| formula | case | theory | remark | mean bond distance of the stretching bonds [Å] |
|---|---|---|---|---|
| α-cristobalite SiO2(101) surface with 4.9 single silanol groups per nm² | band of the O-H stretch of OH bonded to Si and Zr (one mode per cell) at the reacting site after the step Zr-O-H* + Hf(NMe2)4 → Zr-O-Hf(NMe2)3* + HNMe2 (earlier: ZrCl4 binds at O-H and loses Cl as HCl, then H2O replaces the grafted group's Cl with OH, releasing HCl (three times)), cell area 1.6 nm² | rev-vdW-DF2 | the product may have lower forms | 0.984 |